Computed values

At the r2SCAN on HSE06 geometries level, a Ge_Zr-F_i pair in monoclinic ZrO2 (charge 0, spin 1/2, about C1 symmetry, nucleus: Zr with 7 O at 2.08 to 2.36 Å and 1 F at 2.15 Å, 2.21 Å from the atom with the most spin) (remark: a lower, rearranged state exists; the sign means little, as η is near 1) shows a quadrupolar coupling constant of ⁹¹Zr of -26.8 MHz.

At the r2SCAN on HSE06 geometries level, Ti on Hf's site next to interstitial H in HfZrO4 in Pc (polar orthorhombic phase, Hf and Zr in alternate (001) planes, charge -2, spin 1/2, about C1 symmetry, nucleus: Zr with 7 O at 2.05 to 2.25 Å, 3.42 Å from the atom with the most spin) (remark: not checked against measurements) shows a quadrupolar coupling constant of ⁹¹Zr of -20.8 MHz.